Calculated properties

r2SCAN+rVV10 gives wurtzite AlN doped with 33.3% In on the cation sites ((0001) film, biaxial strain ε = -3%, one Al$_{32}$In$_{16}$N$_{48}$ quasirandom cell, no domain walls) (remark: this method missed its lab check) a piezoelectric charge constant d$_{33}$,f of a clamped film, perpendicular to the film plane of 2.14 pm/V.